{"compound": "Al3PSb2", "space_group": "I-4m2", "method": "PET-OMAD-S (machine-learned potential)", "volume per atom [Å^3/atom]": 25.9}
{"compound": "Cr₂NbC₂", "space_group": "R-3m", "system": "+1.5% strain along the [1-100] axis, no transverse cell relaxation", "method": "SevenNet-l3i5 (machine-learned potential)", "remark": "without LO-TO splitting", "ω_max(Γ) [cm^-1]": 676}